DFT results

Mn2 Si1 Sn1 Y1 (space group Cmcm); PBEsol; excess enthalpy over a mechanical mixture of I4/mmm YMn2Si2 and I4/mmm YMn2Sn2 37.65 meV/atom; ν_VRH 0.326; longitudinal sound velocity v_l (polycrystalline) 5.128 km/s; polycrystalline shear wave velocity 2.605 km/s; Debye temperature Θ_D from the average sound velocity 335.0 K